DFT results

| compound | space group | system | functional | RPBE energy relative to the mixture of competing phases [meV atom⁻¹] |
|---|---|---|---|---|
| GaZr4N2 | Cmcm, No. 63 | compare: mixture | RPBE against the same mixture relaxed again | 28 |
| WSi | P4/nmm | compare: mixture | RPBE against the same mixture relaxed again | -1 |
| CoMoB | Pnma, No. 62 | compare: mixture | RPBE against the same mixture relaxed again | -22 |
| Y2Ge | P-62m, No. 189 | compare: mixture | RPBE against the same mixture relaxed again | 75 |
| BiCuBa | P63/mmc, No. 194 | compare: mixture | RPBE against the same mixture relaxed again | 21 |
| Sn2MgLa | I-42m, No. 121 | compare: mixture | RPBE against the same mixture relaxed again | -9 |
| YInAs2O8 | I-4m2, No. 119 | compare: mixture | RPBE against the same mixture relaxed again | 11 |